First-principles data

Ni2SbTe2 in P63/mmc was studied in r2SCAN, from the optical spectrum, where its plasma energy of the free electrons equals 3.42 eV.

LiYMg2Sn2 in P-3m1 was studied in r²SCAN, where its volume equals 23.4 Å³ per atom.

LaCeTaO₆ in P321, No. 150 was studied in r²SCAN, where its calculated least direct gap equals 1.75 eV.

Within GGA-PBEsol, Li₂CuAl in F-43m, No. 216 is found to have a logarithmic mean energy of the phonons that couple of 22.5 meV, a London penetration depth without defects of 29 nm, a coherence length without defects of 9967 nm and a product of λ and the phonons' mean square energy of 304 meV².

MgCo4Ge3 in R3 was studied in r²SCAN, where its density equals 8.00 g/cm³, its cohesive energy equals 4.07 eV/atom and its states at Fermi level equals 0.318 per eV per atom.

Cs₃Sc₃Hf₂S₁₀ in Cm, No. 8 was studied in r2SCAN, of the electrons alone, at long wavelengths, where its birefringence equals 0.454 and its refractive index equals 2.257.

Within r²SCAN, Cu₂SiSe₃ in Cmc2₁, No. 36 (spin-restricted) is found to have a density of 5.24 g/cm³ and a cohesive energy of 3.69 eV/atom. Experimentally, Cu2SiSe3 (β, monoclinic, Cc) has a density of 5.15 g/cm³.

Within r2SCAN+rVV10, K₄Ag₂O in I4/mmm, No. 139 is found to have a formation energy of -0.38 eV per atom.

zinc-blende ZnS (temperature: 300, bands: hse06, carriers: holes, doping: 19) was studied in strained cells' levels (r2SCAN, without spin-orbit coupling), where its holes' deformation potential equals 2.0 eV.

Ag₄TeSeS₆ in Cm, No. 8 was studied in GGA-PBEsol, where its volume equals 20.5 Å³ per atom.

Within r²SCAN, Th4SbTe3 in Pm-3m is found to have a density of 9.36 g/cm³, an energy above competing phases of 54 meV/atom, a cohesive energy of 5.29 eV/atom and a states at Fermi level of 0.83 per eV per atom.

Within r²SCAN, SrNb₂O₄ in Pbcm, No. 57 is found to have a volume of 13.4 Å³ per atom.